First-principles data

Task: estimate the RPBE + defect scattering theory result for Rh2Si (Pnma) (remark: not checked against measurements; this defect holds the excess only above a site fraction of about 3e-06 at 400 °C).
Answer: residual resistivity per at.% of excess Si (dilute limit, with Si on Rh's site as the compensating defect, at the 4c Rh site whose nearest neighbor is Si at 2.39 Å) 62.1 μΩ cm